Simulation summary

HoPt$_{5}$Si [P4/mmm, No. 123] by r²SCAN → enthalpy of formation -1.03 eV atom⁻¹
Fe$_{3}$Ir$_{8}$ [C2/m, No. 12] by r2SCAN+rVV10 → enthalpy of formation -0.09 eV atom⁻¹
RbKS [Pnma] by r2SCAN+rVV10 → enthalpy of formation -1.27 eV atom⁻¹
Ca$_{3}$Al$_{2}$Ge$_{2}$ [Immm, No. 71] by r²SCAN → enthalpy of formation -0.61 eV atom⁻¹
L21 Pd$_{2}$TiAl by r²SCAN → enthalpy of formation -0.77 eV atom⁻¹
Cu2Sb-type MnAlGe [P4/nmm, No. 129] by r²SCAN → enthalpy of formation -0.20 eV atom⁻¹
omega-phase Ti, no spin by r²SCAN → enthalpy of formation 0.00 eV atom⁻¹
Ca$_{3}$Cd [Pnma, No. 62], no spin by r²SCAN → enthalpy of formation -0.19 eV atom⁻¹